Sr3CaSe8 in P2, +0.8% uniaxial strain along [001] | r2SCAN meta-GGA | ΔE vs. the undeformed cell 0.168 meV per atom | applied uniaxial stress (σ > 0 for tension) 0.235 GPa